Task: estimate the PBEsol+D3 result for Al3InP2As2 in Pmm2.
Answer: hole effective mass (harmonic mean over directions) 0.247 m0

Q: What does optB88-vdW give for MoWSSe3 in Cm?
A: The hole effective mass (harmonic mean over directions) is 0.826 m0.

Task: estimate the DFT-PBE result for SnHfSiGeO8 in I-4m2.
Answer: hole effective mass (harmonic mean over directions) 2.402 m0

Q: What does DFT (LDA) give for MgSnZn2O4 in Cm (+4.5% uniaxial strain along [001]) (remark: doubtful)?
A: The hole effective mass (harmonic mean over directions) is 1.279 m0.

Task: estimate the rev-vdW-DF2 result for Mo3WTe8 in Pmm2 (+1% uniaxial strain along [001]) (remark: doubtful).
Answer: hole effective mass (harmonic mean over directions) 1.459 m0

Task: estimate the DFT-PBEsol result for CaSr3Se4 in Cmmm.
Answer: hole effective mass (harmonic mean over directions) 0.406 m0

Task: estimate the PBE+U result for GeTi2O6 in C222 (remark: doubtful).
Answer: hole effective mass (harmonic mean over directions) 2.445 m0

Q: What does PBE+D3(BJ) give for SbNbF8 in Cmmm?
A: The hole effective mass (harmonic mean over directions) is 1.709 m0.